{"formula": "rock-salt InSe", "sg": "#225", "case": "Re on the In site, 1 in every 16 substituted", "xc": "SG4", "density of electronic states g(E) within roughly 0.4 eV on either side of the Fermi level [states/eV per atom]": 0.375}
{"formula": "Au2Zn3Sn2", "sg": "P63/mmc", "case": "neutral O interstitial, 42-atom cell", "xc": "vdW-DF3-opt2", "density of electronic states g(E) within roughly 0.4 eV on either side of the Fermi level [states/eV per atom]": 0.313}
{"formula": "AgCdGaSeTe2", "sg": "#9", "xc": "HSE", "average bond length from Te to its 4 closest atoms [angstrom]": 2.748, "average bond length from Se to its 4 closest atoms [angstrom]": 2.617}
{"formula": "Ca6Se8Y", "sg": "#139", "case": "Ta on the Ca site, 1 in every 12 substituted", "xc": "r²SCAN", "ΔE_sub [eV]": 2.2}
{"formula": "PbAt2", "sg": "R-3m", "case": "sheet, 3 layers", "xc": "HSE", "IP [eV]": 6.2}
{"formula": "gamma-CMo", "case": "Mg on the Mo site, 1 in every 18 substituted", "xc": "r²SCAN+rVV10", "density of electronic states g(E) within roughly 0.4 eV on either side of the Fermi level [states/eV per atom]": 0.302}
{"formula": "CuSScSe", "sg": "#12", "case": "(100) slab, film thickness 18.6 Å", "xc": "GGA-PBEsol", "electron affinity [eV]": 4.2}
{"formula": "In2La3Mg3Pd", "case": "slab model of the (10-10) surface, ~13 Å thick, indexed on the ordered crystal's axes", "xc": "optB86b-vdW", "density of electronic states g(E) within roughly 0.2 eV on either side of the Fermi level [states/eV per atom]": 1.151}
{"formula": "H2NaO4S2", "sg": "#5", "case": "Se on the S site (2-fold site), 1 in every 8 substituted", "xc": "HSE", "calculated largest E_g near the Fermi energy [eV]": 4.730, "calculated HOMO-LUMO energy gap ΔE_HL [eV]": 4.730}
{"formula": "Cd5InPd2", "sg": "#156", "xc": "AM05", "remark": "doubtful: it includes the strain energy of another functional's geometry", "E_form [eV/atom]": -0.2}
{"formula": "CdInPSe", "case": "slab model of the (11-20) surface, ~8 Å thick, indexed on the ordered crystal's axes", "xc": "WC", "electron affinity [eV]": 4.1}
{"formula": "PtS6V2", "sg": "#12", "xc": "rVV10", "cell volume per atom [Å3/atom]": 18}
{"formula": "AsS", "sg": "#12", "case": "neutral interstitial F atom, supercell of 36 atoms", "xc": "rVV10", "density of electronic states g(E) within roughly 0.4 eV on either side of the Fermi level [states/eV per atom]": 0.110}
{"formula": "V2Mo", "sg": "I4/mmm", "case": "(110) surface, 8.5 Å film", "xc": "r²SCAN", "E_vac − E_F [eV]": 4.7}
{"formula": "Ag2I6Tc", "sg": "#148", "case": "isolated sheet, layer count 1", "xc": "vdW-DF3-opt1", "density of electronic states g(E) within roughly 0.2 eV on either side of the Fermi level [states/eV per atom]": 1.350}
{"formula": "BaScTe3", "sg": "C2/m", "case": "(001) surface, 8.1 Å film", "xc": "GGA-PBEsol", "IP [eV]": 4.6}